Simulation summary

Q: What does DFT-HSE06 give for Pt3S4 (C2/m)?
A: The calculated energy gap is 0.0 eV.